Simulation summary

tetragonal Eu<sub>4</sub>Sb<sub>2</sub>O in I4/mmm, no. 139 was studied in HSE06 hybrid DFT, where its volume equals 30 Å³ per atom.

Within TM, TiSi2C3 in P3m1 (-2% uniaxial strain along [0001]) is found to have a volume of 11 Å³ per atom.

Within r2SCAN+D3(BJ)-ATM, orthorhombic SiSO in I2<sub>1</sub>2<sub>1</sub>2<sub>1</sub>, no. 24 is found to have a mean electronic relative permittivity of 3.427 and a long-wavelength refractive index (mean over directions) of 1.851.

Within DFT (PBEsol), Mo7Al in Cmmm is found to have a density of 9.557 g/cm³, a mean distance to the nearest neighbour of 2.681 Å, a lattice constant a of 6.315 Å, a lattice constant b of 8.755 Å, a lattice constant c of 4.391 Å and a mean distance from the Mo site to its first shell of neighbours of 2.815 Å.